DFT (r2SCAN) run on orthorhombic titanium disilicide (TiSi2) (space group Fddd), freestanding [100]-oriented nanowire, 0.75 nm in diameter,, bulk lattice parameters ordered a < b < c, periodic unit Ti5Si10 with 15 atoms (remark: not checked against measurements; partly reconstructed from the ideal cut) finished: excess energy over the bulk crystal (0 K) = 0.821 eV/atom, excess energy per nominal surface area (0 K) = 1.76 J/m²
PBEsol on rescaled r2SCAN geometries run on cubic rhodium metal (Rh) (space group Fm-3m), freestanding [110]-oriented nanowire, 0.96 nm in diameter,, 14-atom repeat unit (remark: not checked against measurements) finished: excess energy over the bulk crystal (0 K) = 1.002 eV/atom, excess energy per nominal surface area (0 K) = 2.82 J/m²
DFT (r2SCAN) run on cubic iridium (Ir) (space group Fm-3m), suspended (110)-oriented film, 0.95 nm in thickness,, 7 monolayers (remark: not checked against measurements) finished: excess energy over the bulk crystal (0 K) = 0.587 eV/atom, excess energy per nominal surface area (0 K) = 3.14 J/m²
DFT (r2SCAN) run on CuAl2 (space group I4/mcm), free-standing 0.48 nm diameter [001] nanowire, 6 atoms per repeat, as Al4Cu2 (remark: not checked against measurements) finished: excess energy over the bulk crystal (0 K) = 1.144 eV/atom, excess energy per nominal surface area (0 K) = 1.53 J/m²
DFT (r2SCAN) run on cubic tungsten (W) (space group Im-3m), suspended (110)-oriented film, 1.12 nm in thickness,, 5 monolayers (remark: not checked against measurements) finished: excess energy over the bulk crystal (0 K) = 0.631 eV/atom, excess energy per nominal surface area (0 K) = 3.55 J/m²
DFT (r2SCAN) run on cubic molybdenum (Mo) (space group Im-3m), suspended (110)-oriented film, 2.23 nm in thickness,, 10 monolayers (remark: not checked against measurements) finished: excess energy over the bulk crystal (0 K) = 0.267 eV/atom, excess energy per nominal surface area (0 K) = 3.04 J/m²
PBEsol on rescaled r2SCAN geometries run on WSi2 (space group I4/mmm), free-standing 1.82 nm thick (110) film, 8 atomic layers (remark: not checked against measurements) finished: excess energy over the bulk crystal (0 K) = 0.236 eV/atom, excess energy per nominal surface area (0 K) = 2.57 J/m²
DFT (r2SCAN) run on tetragonal molybdenum disilicide (MoSi2) (space group I4/mmm), suspended (001)-oriented film, 0.78 nm in thickness,, 6-atomic-layer slab, Si-terminated on both sides, unrelaxed spacing of 1.29 Å to the subsurface Mo layer (remark: not checked against measurements) finished: excess energy over the bulk crystal (0 K) = 0.515 eV/atom, excess energy per nominal surface area (0 K) = 2.41 J/m²